According to r2SCAN, Cu1 Ir3 Si4 Y2 in P4̄m2 has a reflectance (450 nm) of 40 %, a reflectance (550 nm) of 52 %, a reflectance (633 nm) of 62 % and a reflectance (650 nm) of 65 %.
At the r2SCAN level, Cu2CoTe3 in C2/m shows an interband ε2 (3 eV) of 7.3 and an interband ε2 (5 eV) of 8.1.
At the r2SCAN+U level, Ca3 Co1 O6 Zn1 in C2/c shows a bulk modulus of 139 GPa.
At the r2SCAN level, Ir2 La1 Sn2 in P2₁/m shows an elastic constant (C11) of 164 GPa, an elastic constant (C12) of 94.0 GPa, an elastic constant (C13) of 112 GPa, an elastic constant (C22) of 167 GPa, an elastic constant (C23) of 126 GPa and an elastic constant (C33) of 155 GPa.
According to r2SCAN, TiMnSi in P-62m has an elastic constant (C11) of 234 GPa, an elastic constant (C12) of 45.4 GPa, an elastic constant (C13) of 92.4 GPa, an elastic constant (C33) of 188 GPa and an elastic constant (C44) of 116 GPa.
According to HSE06, ordered Sr₀.₂₅Ca₀.₇₅Se in Cmmm has a calculated least direct gap of 2.97 eV, a calculated band gap with spin-orbit coupling of 2.83 eV and a calculated least direct gap with spin-orbit coupling of 2.83 eV.
According to r2SCAN, Hf3 N1 in R3̄c has a field gradient Vzz (Hf) of -20.5 ×10²¹ V/m², a field gradient's asymmetry (Hf) of 0.17, a quadrupole coupling size (Hf) of 1668 MHz, a highest NQR line (Hf) of 357 MHz, a field gradient Vzz (N) of -0.27 ×10²¹ V/m² and a field gradient's asymmetry (N) of 0.00.
At the r2SCAN+rVV10 level, Ag2 Bi1 Sn1 in Pbcm shows an absorption of a small sphere in water (400 to 700 nm) of 13 μm²/μm³ and an absorption of a small sphere in water (700 to 1350 nm) of 2.2 μm²/μm³.